* CH3CHCH3 adsorbate on Al/Cu-terminated θ-phase CuAl2(101): optB88-vdW//rev-vdW-DF2 (remark: the same calculation in rev-vdW-DF2 missed its lab check) E_form using CH4 gas and H2 gas as references 1.46 eV
* HF-induced Si–H bond breaking in the silicon model cluster SiH(SiH3)2–H in water, associative pathway, 4 additional explicit waters, etchant concentration 1 mol/L: DLPNO-CCSD(T)/CBS//B3LYP-D4 plus ωB97M-V/SMD solvation (remark: this method missed its lab check; the change with temperature is unreliable) log10 k (Eyring, per bond, k in s⁻¹, 80 °C, 1 M etchant) -3.6
* product complex of the gas-phase ligand exchange Co(acac)2 + AlH(CH3)2 → CoH(acac) + Al(acac)(CH3)2, quartet; acac: acetylacetonate: ωB97M-V//ωB97X-D3(BJ) (remark: not checked against measurements) 298 K enthalpy referenced to the isolated reactants -140.5 kJ mol⁻¹
* wurtzite GaN (P63mc), Mn on Ga's site next to interstitial F, charge -1, spin 2, about Cs symmetry, nucleus: F with 1 Mn at 1.82 Å and 2 Ga at 2.04 Å, part of the defect, 1.82 Å from the atom with the most spin: PBEsol on HSE06 geometries Voronoi spin population of the atom 0.021 electrons
* bare (111)-oriented Rh, band of the scissor of NH2 bonded to two Rh (2 modes per cell) at the reacting site after the step N2H4 → NH2* + NH2* (N2H4 dissociates at its N-N bond), simulation cell of 1.0 nm²: r2SCAN+rVV10 (remark: such values missed their lab check in r2SCAN+rVV10; the product may have lower forms) ω_harm (intensity-weighted mean) 1522 1/cm, vibrational wavenumber in the harmonic approximation with hydrogen exchanged for deuterium 1123 1/cm
* Si2H6* → 2 SiH3* on Si-precovered Mo(321) (5.4 Si/nm²), A = 1.11 nm²: harmonic transition-state theory on RPBE//rev-vdW-DF2 (remark: an adsorbate has partly split; it may split as it lands; the barrier may be far too high, as the top wasn't joined to the reactant; no saddle, as the path falls straight to the products; further bonds break past the saddle) 200 °C forward rate constant, log10(k/s⁻¹) 4.2, 300 °C forward rate constant, log10(k/s⁻¹) 5.6, 400 °C forward rate constant, log10(k/s⁻¹) 6.7
* gas-phase protolysis Al(CH3CH(CH3)O)(CH3)2 + CH3C(O)OH → Al(CH3C(O)O)(CH3)2 + CH3CH(CH3)OH: ωB97X-D3(BJ) length of the first reactant's aluminum–oxygen bond undergoing reaction 1.70 Å, Mayer bond order of the first reactant's reacting aluminum–oxygen bond 1.14, first reactant's Hirshfeld charge on aluminum 0.61 e, r(H-O) for the reacting bond of reactant 2 0.97 Å, Mayer bond order of the second reactant's reacting hydrogen–oxygen bond 0.95
* amorphous Si3N4 with 4.3 NH2 and 4.3 NH per nm², etch step (*N)2(*NH)Si(NH2) + HF(g) + NH3(g) → (*N)2(*NH)SiF + NH3(g) + NH3(g) (HF replacing NH2, with NH3 as the proton's relay), at the Si that starts bonded to N at 1.71, N at 1.71, N at 1.81 and N at 1.85 Å, whose 1.71 Å bond breaks, 1.16 nm² cell: RPBE//r2SCAN+rVV10 (remark: not checked against measurements; a proton is already shared or passed in the adsorbed state; one patch of a glass that a learned potential made; one site of one small amorphous model; the surface is metastable, as it has a lower form) co-adsorption energy of the two reactant molecules (negative if bound) -0.92 eV
* gaseous NbCl5(thf), name: pentachloro(tetrahydrofuran)niobium: G0W0@ωB97X-D3(BJ)//ωB97X-D3(BJ) (remark: not checked against measurements) binding energy of the occupied level numbered 1 from the HOMO, degenerate sets counted once 10.4 eV, binding energy of the occupied level numbered 2 from the HOMO, degenerate sets counted once 11.0 eV, binding energy of the occupied level numbered 3 from the HOMO, degenerate sets counted once 11.1 eV, binding energy of the occupied level numbered 4 from the HOMO, degenerate sets counted once 11.3 eV, binding energy of the occupied level numbered 5 from the HOMO, degenerate sets counted once 11.5 eV, binding energy of the occupied level numbered 6 from the HOMO, degenerate sets counted once 12.4 eV
* transition state of the gas-phase ligand exchange Ta(N(CH3)2)5 + SiH2Cl2 → TaH(N(CH3)2)4 + SiHCl2N(CH3)2, singlet channel, step 1 out of 2: ωB97X-D3(BJ) distance between the Si and N atoms that become bonded in the reaction 2.96 Å, MBO of the Si–N bond that forms in the reaction 0.09
* second reaction intermediate (IM2) in the aqueous-phase Si–N scission of the SiCN model cluster SiF3-N(CH3)2 by HF, 3 further explicit waters, etchant at 1 mol/L, associative path; at this point: adduct: ωB97M-V/SMD//B3LYP-D4 Wiberg bond index of the Si–N bond to the leaving group 0.47, q_IAO(central Si) 2.05 e, net atomic charge of the leaving N from IAO population analysis -0.50 e
* vitreous GeSe, reaction Ge-Ge + HCl → Ge-Cl + H-Ge of one molecule with one Ge-Ge bond, at one 2.52 Å bond picked as typical, with the attacked Ge bonded to 4 Ge, and the leaving Ge to 2 Se and 2 Ge at angles of 85°, 114° and 120° to the bond: r2SCAN+rVV10 (remark: not checked against measurements; a learned potential made the glass) insertion energy of the intact molecule from the gas phase to a site beside the bond in the empty glass 0.54 eV
* siloxane-bridged bare (0001) termination of α-quartz SiO2, surface O atom (bonded to 2 Si, and to Al of the adsorbate; 0.1 Å above the adsorbate-free surface's top heavy atom) beside intact adsorbed AlMe2Cl, adsorbate coverage of 0.70 per nm²: r2SCAN ΔSCF on r2SCAN+rVV10 geometries (remark: its lab check passed, but had no case like this) O 1s core ionization energy (relative to the vacuum level of the surface with no adsorbate, calibrated using one experimental peak) 539.07 eV, O 1s core-level shift with respect to the substrate line 0.76 eV, O 1s BE shift from the substrate line (initial-state part only) 0.91 eV, final-state (screening) contribution to the O 1s binding energy shift from the substrate line -0.15 eV
* amorphous In-Zn oxide (In:Zn = 5:1), O atom (bonded to 3 In and 1 Zn at 2.04 to 2.19 Å), defect-free, quenched sample 4: r2SCAN (remark: such values missed their lab check; a learned potential made the glass) ¹⁷O quadrupolar coupling constant C_Q 2.15 MHz, asymmetry ηQ of the quadrupole coupling tensor 0.84
* shorted Hf0.5Zr0.5O2-based FeCAP (Pca21 phase, (111) orientation) with Rh(111) electrodes, 6 cation planes thick, ordered alloy, fcc Rh strained to fit the film, abrupt single-domain model, polarization counted from cubic fluorite, with 1 O added for each outermost cation at its top interface, polarized away from the top interface: r2SCAN+rVV10 (remark: not checked against measurements) polarisation perpendicular to the film for its central atomic structure at E = 0, relative to Fm-3m fluorite 22.5 μC/cm2, electric displacement D at the film center 20.4 μC/cm2, perpendicular strain ε⊥ at the centre of the film, measured from bulk with the same in-plane lattice 0.2 %, mean out-of-plane polar cation–anion off-centring in the bulk material 0.17 Å
* interstitial O in amorphous InGaZnO4, at a site where it rests at charge 0 as a peroxide ion, with O bonded to Ga at 1.86 Å, and O bonded to Zn at 2.01 Å, In at 2.15 Å: HSE06 (remark: a learned potential made the glass; not checked against measurements, and a related check on crystals missed; one site in one model; includes a lasting rearrangement of the glass) trap level Et − Ev (0/−2) 1.45 eV